Q: What does optB86b-vdW give for a 4-layer MoS2 slab in the AbA CaC AbA BaB configuration (stacking listed bottom to top, anions in uppercase) (remark: not checked against measurements)?
A: The VBM relative to the vacuum level above is -5.548 eV and the conduction band edge E_c relative to the vacuum level on the upper side is -4.527 eV.

Q: What does HSE06 on r²SCAN+rVV10 geometries give for a 5-layer stack of WSe2 in AbA BcB CbC BaB AbA stacking (stacking listed bottom to top, anions in uppercase) (remark: not checked against measurements)?
A: The VB edge position at Γ relative to E_vac on the upper side is -5.272 eV, the layer-resolved VBM weight (layer 1, numbered bottom to top) is 3 %, the layer-resolved VBM weight (layer 2, numbered bottom to top) is 16 %, the layer-resolved VBM weight (layer 3, numbered bottom to top) is 35 %, the layer-resolved VBM weight (layer 4, numbered bottom to top) is 36 % and the layer-resolved VBM weight (layer 5, numbered bottom to top) is 10 %.

Task: estimate the r²SCAN+rVV10 result for a bilayer of α-In2Se3 (fourfold side down) on α-In2Se3 (fourfold side up) in AcBbA BcCaB stacking (under a vertical pressure of 8 GPa, sites lettered from the bottom, anions in capitals) (remark: not checked against measurements; a layer's own planes slip at some shifts, so it may keep its form only by symmetry; the stacking is a saddle in r2SCAN+rVV10 once the layers' own planes may shear).
Answer: valence band edge position E_V relative to E_vac above the slab (at 0.35 of the path from Γ to M) -6.846 eV, layer-resolved VBM weight (layer 1, numbered bottom to top) 49 %, layer-resolved VBM weight (layer 2, numbered bottom to top) 51 %, energy of the conduction band bottom at the zone centre with the top-side vacuum level set to zero -5.853 eV, contribution of layer 1 from the bottom to the conduction band minimum 42 % and contribution of layer 2 from the bottom to the conduction band minimum 57 %

Q: What does optB86b-vdW give for a 4-layer stack of H-MoTe2 in AbA CaC AcA CaC stacking (stacking listed bottom to top, anions in uppercase) (remark: not checked against measurements)?
A: The VBM relative to the vacuum level above is -4.949 eV and the conduction band edge E_c relative to the vacuum level on the upper side is -4.119 eV.

Task: estimate the r²SCAN+rVV10 result for a 3-layer stack of BN in Ab Ba Ab stacking (stacking listed bottom to top, anions in uppercase) (remark: not checked against measurements).
Answer: VBM relative to the vacuum level above (at 0.93 of the way from Γ to K) -6.081 eV, layer-resolved VBM weight (layer 1, numbered bottom to top) 28 %, layer-resolved VBM weight (layer 2, numbered bottom to top) 44 %, layer-resolved VBM weight (layer 3, numbered bottom to top) 28 %, E_C(M) − E_vac,top -1.129 eV and contribution of layer 1 from the bottom to the conduction band minimum 23 %

Q: What does rev-vdW-DF2 with spin-orbit coupling give for a 5-layer-thick WS2 film stacked AbA-CaC-AcA-CaC-AbA (stacking listed bottom to top, anions in uppercase) (remark: not checked against measurements)?
A: The VB edge position at Γ relative to E_vac on the upper side is -5.416 eV, the layer-resolved VBM weight (layer 1, numbered bottom to top) is 7 %, the layer-resolved VBM weight (layer 2, numbered bottom to top) is 26 %, the layer-resolved VBM weight (layer 3, numbered bottom to top) is 34 %, the layer-resolved VBM weight (layer 4, numbered bottom to top) is 26 % and the layer-resolved VBM weight (layer 5, numbered bottom to top) is 7 %.